Calculated properties

Crystal, Symmetry, System, Method, Remark, "b(⁹¹Zr) (axial hf coupling, A∥ = a + 2b) [MHz]"
monoclinic zirconia, P21/c, "C_O, charge +3, spin 1/2, on the O site with 3 Zr at a mean 2.09 Å, about C1 symmetry, nucleus: Zr with 7 O at 2.09 to 2.23 Å, 2.92 Å from the atom with the most spin", DD-PBE0 on HSE06 geometries, the isotropic part lacks core polarization, -1.80